First-principles data

crystal, system, theory, remark, "reaction energy (from the free gas and the empty glass, negative if favourable) [eV]"
amorphous organosilica (SiCOH) with a quarter of its siloxane linkages replaced by Si-CH2-Si (represented by Si32C16O48H32), "reaction Si-C + H2O → Si-OH + H-C of one molecule with one Si-C bond, attack on Si bonded to 2 O and 2 C, cleaving one 1.87 Å bond to C that carries 2 H and 2 Si, at 107°, 111° and 116° to that bond, site chosen for low product energy", PBE0-D3(BJ) on r2SCAN+rVV10 geometries, the same calculation in r2SCAN+rVV10 missed its lab check on reaction energies; the glass is a bond-switching model, -1.15